[EAM (force field)] FePd8Ni2 (C2/m): θ_D from elastic constants = 302.8 K
[PBEsol] Ni₅Si₂ (Cccm): θ_D from elastic constants = 396.3 K
[SevenNet-0 (machine-learned potential)] La3Al3TlSn2 (Cm): θ_D from elastic constants = 163.8 K
[PBEsol] CaPd₂Sb (Pnma): θ_D from elastic constants = 237.3 K
[r2SCAN] CrGe2 (Pnma): θ_D from elastic constants = 531.1 K
[PBEsol] W₃Mo₂Ge₂Si₈ (C2/m): θ_D from elastic constants = 625.0 K
[r2SCAN] Al₂Si₂S₃O₃ (P1): θ_D from elastic constants = 616.8 K
[PBEsol] K₂SrCdBi₂ (P4̄m2): θ_D from elastic constants = 138.0 K